Simulation summary

Within r2SCAN+rVV10, the reaction AlEt3 → AlEt2* + Et* (AlEt3 = triethylaluminium) at a full inhibitor layer of aniline (bound by aniline → C6H6N* + ½ H2; 1.9 per nm²), less one molecule per cell, on Ru(0001) (clean surface) (1.57 nm² cell) (remark: not checked against measurements) is found to have a reaction energy with the products still adsorbed, referenced to the separated reactants of -2.89 eV.
the reaction SiH3F* → SiH3* + F* on Mo(110) was studied in RPBE//rev-vdW-DF2 (remark: not checked against measurements), where its reaction energy with each species adsorbed separately equals 0.31 eV.